DFT results

| Crystal | Space group | System | Method | Remark | Workfunction [eV] |
|---|---|---|---|---|---|
| BSi2P (110) surface | I-42d | 15.8 Å thick layer | r²SCAN+D4 | - | 4.8 |
| Ti2VSi2Ge | Cmmm | (010) surface, 12.8 Å film | r²SCAN+rVV10 | - | 3.9 |
| Mn2Ag2AlS6 (010) surface | C2/m | 5.1 Å thick layer | LDA | - | 5.4 |
| Ir2Rh (001) surface | I41/amd | 22.9 Å thick layer | PBEsol | - | 5.4 |
| Ti6CBi2 (101) surface | I4/mmm | 19.4 Å thick layer | SOGGA | - | 3.9 |
| Hf3Pt2PdZnIn2 | - | slab cut parallel to the (010) plane, film thickness ca. 13 Å, Miller–Bravais indices {10-10} in the hexagonal parent, Cd substitution at the outermost In positions | vdW-DF-cx | - | 3.9 |
| Ag8In | I4/mmm | (100) surface, 4.3 Å film | PBEsol | doubtful | 4.3 |
| AgTeI (110) surface | C2/m | 11.7 Å thick layer | TM | doubtful | 5.5 |